First-principles data

Calculations on Hg3SeTe2 (space group P-4m2) with Stillinger-Weber (force field) yield a volume of 31.8 Å³ per atom.